Calculated properties

HoTl₃Sb₂Se₆ (C2/m) / r2SCAN+rVV10 / Ho–Se nearest-neighbor distance 2.85 angstrom / Sb–Se nearest-neighbor distance 2.87 angstrom / Tl–Se nearest-neighbor distance 3.25 angstrom
UIBrF (R3m) / r2SCAN+rVV10 / U–F nearest-neighbor distance 2.43 angstrom / Br–F nearest-neighbor distance 3.09 angstrom / U–I nearest-neighbor distance 3.29 angstrom
Cu2PuCl8 (P-1) / r2SCAN+rVV10 / Cu–Cl nearest-neighbor distance 2.25 angstrom / Pu–Cl nearest-neighbor distance 2.55 angstrom
FeOF (Pmmn) / r2SCAN+U+rVV10 / Fe–O nearest-neighbor distance 1.96 angstrom / Fe–F nearest-neighbor distance 1.97 angstrom
KPu(PO4)2 (C2/m) / DFT (r2SCAN) / P–O nearest-neighbor distance 1.48 angstrom / Pu–O nearest-neighbor distance 2.11 angstrom / K–O nearest-neighbor distance 2.80 angstrom
K8Bi2Te (Immm) / r2SCAN+rVV10 / K–Te nearest-neighbor distance 3.49 angstrom / NN K–K separation 3.55 angstrom / K–Bi nearest-neighbor distance 3.61 angstrom
AlAg₆Ba₁₂ (Im3̄) / DFT (r2SCAN) / NN Ag–Ag separation 2.82 angstrom / Ba–Ag nearest-neighbor distance 3.34 angstrom / Ba–Al nearest-neighbor distance 4.05 angstrom
TlPrSe₂O₆ (C2/c) / DFT (r2SCAN) / Se–O nearest-neighbor distance 1.69 angstrom / Pr–O nearest-neighbor distance 2.46 angstrom / Tl–O nearest-neighbor distance 2.78 angstrom
ReY₃O₇ (C222₁) / DFT (r2SCAN) / Re–O nearest-neighbor distance 1.89 angstrom / Y–O nearest-neighbor distance 2.21 angstrom
SnIrTi (Pnma) / DFT (r2SCAN) / Ir–Sn nearest-neighbor distance 2.66 angstrom / Ti–Ir nearest-neighbor distance 2.67 angstrom
PuSrRa₂O₆ (P2₁/c) / r2SCAN+U / Pu–O nearest-neighbor distance 2.07 angstrom / Sr–O nearest-neighbor distance 2.45 angstrom / Ra–O nearest-neighbor distance 2.78 angstrom
Pt₆Pd₂V (C2/m) / DFT (r2SCAN) / Pd–Pt nearest-neighbor distance 2.68 angstrom / V–Pt nearest-neighbor distance 2.69 angstrom / NN Pt–Pt separation 2.71 angstrom
Np₂CmO₆ (C2) / r2SCAN+U / Np–O nearest-neighbor distance 2.06 angstrom / dNN(Cm–O) 2.35 angstrom
Tl4HgF4 (I4/m) / r2SCAN+rVV10 / Tl–F nearest-neighbor distance 2.47 angstrom / Hg–F nearest-neighbor distance 3.17 angstrom
WTl₃Br₂Cl₆ (P1̄) / r2SCAN+U+rVV10 / W–Cl nearest-neighbor distance 2.29 angstrom / Tl–Cl nearest-neighbor distance 3.17 angstrom / Tl–Br nearest-neighbor distance 3.18 angstrom
KYbAsO4 (R-3) / DFT (r2SCAN) / As–O nearest-neighbor distance 1.67 angstrom / Yb–O nearest-neighbor distance 2.31 angstrom / K–O nearest-neighbor distance 2.59 angstrom
Sr₄As (Pm3̄m) / r2SCAN+rVV10 / Sr–As nearest-neighbor distance 3.09 angstrom / NN Sr–Sr separation 4.36 angstrom
CrScC₂ (P6₃/mmc) / DFT (r2SCAN) / NN C–C separation 1.53 angstrom / Cr–C nearest-neighbor distance 2.03 angstrom / Sc–C nearest-neighbor distance 2.40 angstrom
AuPtLa₂ (Pmc2₁) / DFT (r2SCAN) / La–Pt nearest-neighbor distance 3.01 angstrom / Pt–Au nearest-neighbor distance 3.07 angstrom / La–Au nearest-neighbor distance 3.12 angstrom
BiRh₃Mg₂ (P3̄m1) / DFT (r2SCAN) / Mg–Rh nearest-neighbor distance 2.66 angstrom / Rh–Bi nearest-neighbor distance 2.75 angstrom
Pd₈La₂As (Amm2) / DFT (r2SCAN) / Pd–As nearest-neighbor distance 2.35 angstrom / NN Pd–Pd separation 2.68 angstrom / La–Pd nearest-neighbor distance 3.00 angstrom
Cu₂RbP₂S₆ (P1̄) / r2SCAN+rVV10 / P–S nearest-neighbor distance 2.00 angstrom / Cu–S nearest-neighbor distance 2.30 angstrom / Rb–S nearest-neighbor distance 3.28 angstrom
Sr₂SiF₈ (C2/m) / DFT (r2SCAN) / Si–F nearest-neighbor distance 1.66 angstrom / Sr–F nearest-neighbor distance 2.38 angstrom
Co₂CuO₄ (R3m) / r2SCAN+U / Co–O nearest-neighbor distance 1.91 angstrom / Cu–O nearest-neighbor distance 1.92 angstrom
HoRhSn (P-62m) / DFT (r2SCAN) / Rh–Sn nearest-neighbor distance 2.74 angstrom / Ho–Rh nearest-neighbor distance 2.96 angstrom
IrBa₂S (P2₁/m) / r2SCAN+rVV10 / NN Ir–Ir separation 2.42 angstrom / Ba–S nearest-neighbor distance 3.12 angstrom
GaSc₄N₃ (P6₃/mmc) / DFT (r2SCAN) / Sc–N nearest-neighbor distance 2.18 angstrom / Sc–Ga nearest-neighbor distance 2.95 angstrom
AlY₂Se (Cmcm) / DFT (r2SCAN) / NN Al–Al separation 2.67 angstrom / Y–Se nearest-neighbor distance 2.84 angstrom
CeBr₃F (Pmma) / r2SCAN+rVV10 / Ce–F nearest-neighbor distance 2.23 angstrom / Ce–Br nearest-neighbor distance 2.83 angstrom
Sc4Pt5Cu (P4/mmm) / DFT (r2SCAN) / NN Pt–Pt separation 2.69 angstrom / Sc–Cu nearest-neighbor distance 2.69 angstrom / Sc–Pt nearest-neighbor distance 2.74 angstrom
Pb₃La₅I (P6₃/mcm) / DFT (r2SCAN) / La–I nearest-neighbor distance 3.27 angstrom / La–Pb nearest-neighbor distance 3.34 angstrom
Ag₆Ca₁₂Sr (Im3̄) / DFT (r2SCAN) / NN Ag–Ag separation 2.72 angstrom / Ca–Ag nearest-neighbor distance 2.96 angstrom / Sr–Ca nearest-neighbor distance 3.90 angstrom